{"compound": "Cd5Zn3S7Te", "space_group": "Cm", "system": "neutral Cd vacancy (site 2 of 3), 32-atom cell", "method": "DFT (r2SCAN)", "remark": "doubtful: the moment doesn't fit the electron count, so bands are partly filled on this k-mesh", "net magnetic moment of the simulation cell (spin only) [μ_B]": 1.827, "maximum atom-resolved spin moment [μ_B]": 0.356}
{"compound": "Ti2MnFe", "space_group": "Fm-3m", "method": "optPBE-vdW", "density of states within about 0.4 eV of the Fermi energy [states/eV per atom]": 0.871, "electron spin polarization in an energy window around E_F [%]": -21.92, "maximum atom-resolved spin moment [μ_B]": 0.356}
{"compound": "V4Ni2P3", "space_group": "Amm2", "method": "MACE-MPA-0 (machine-learned potential)", "lowest optical-branch frequency at the BZ center (negative for an imaginary mode) [cm-1]": 126.4}
{"compound": "W13Cr3", "space_group": "Amm2", "method": "DFT (r2SCAN)", "lattice parameter a [Å]": 6.240, "lattice constant b [Å]": 8.798, "c-axis length [Å]": 8.835}
{"compound": "Cu2CdSiS2Se2", "space_group": "C2", "system": "Tl_Cd center, 1-in-4 replacement", "method": "r²SCAN+D3(BJ)-ATM", "substitution energy E_sub [eV]": 1.4}
{"compound": "ε-Mn4N", "system": "In_Mn center (12-fold site), 1-in-32 replacement", "method": "PBEsol+DMFT", "long-time d-shell moment in the paramagnet (maximum over sites) [μ_B]": 3.874, "max. d-shell μ_inst [μ_B]": 3.961}
{"compound": "CaY2Au2AgIn3", "space_group": "Imm2", "method": "PET-MAD-S 1.6 (machine-learned potential)", "bulk modulus B_0 [GPa]": 68}
{"compound": "ordered Mg0.2Cd0.8Se0.4Te0.6", "space_group": "Cm", "system": "(010) slab, film thickness 8.9 Å", "method": "PBEsol+D3(BJ)", "EA [eV]": 3.8}